Calculated properties

Task: estimate the GGA-PBEsol result for GeSi<sub>5</sub>N<sub>8</sub> [Pm] (+2.25% (001) biaxial strain, out-of-plane dimension fixed).
Answer: strain energy 17.66 meV/atom and average in-plane stress (σ<sub>xx</sub> + σ<sub>yy</sub>)/2 (tensile > 0) 11.37 GPa

Task: estimate the GGA-PBE result for P2TeO8 [Pnnm].
Answer: heat of formation -1.5 eV atom⁻¹